compound & symmetry & system & theory & remark & formation energy [eV] \\
\hline
HfWZn$_4$ & F$\bar{4}$3m & neutral W vacancy, 24-atom cell, from the pure elements & r2SCAN meta-GGA & - & 1.22 \\
Ti6CuGa2 & P-62m & neutral Ga vacancy, 27-atom cell, from the pure elements & optB86b-vdW & doubtful: it includes the strain energy of another functional's geometry & 2.75 \\